{"compound": "amorphous InGaO_x (In/Ga = 1/1)", "system": "O atom (bonded to 3 In; 3.16 Å from the defect) at interstitial H (charge -1; as H on metal; nearest metals Ga at 1.7 Å, Ga at 2.0 Å, In at 3.1 Å, In at 3.1 Å and In at 3.3 Å)", "method": "r²SCAN", "remark": "not checked against measurements; a learned potential made the glass; usually not the lowest form at this charge; without the cell's charged background, about 0.2 eV higher per unit of positive charge; with the core hole its sign may differ", "initial-state O 1s core-level shift (CLS) from the mean O binding energy in the defect-free film [eV]": -0.23, "initial-state chemical shift of the O 1s XPS binding energy from the same atom's defect-free value [eV]": 0.07}
{"compound": "amorphous Ga-Zn oxide (Ga:Zn = 2:1)", "system": "O atom (bonded to 3 Ga and 1 Zn; 2.61 Å from the defect) at an O vacancy holding one H (charge -1; as H on metal; the missing O was bonded to 3 Ga; nearest metals Ga at 1.7 Å, Ga at 1.8 Å, Ga at 2.2 Å, Zn at 2.9 Å and Ga at 3.1 Å)", "method": "r²SCAN", "remark": "not checked against measurements; a learned potential made the glass; metals trap two of the electrons; without the cell's charged background, about 0.2 eV higher per unit of positive charge; with the core hole its sign may differ", "initial-state O 1s core-level shift (CLS) from the mean O binding energy in the defect-free film [eV]": 0.03, "initial-state chemical shift of the O 1s XPS binding energy from the same atom's defect-free value [eV]": -0.09}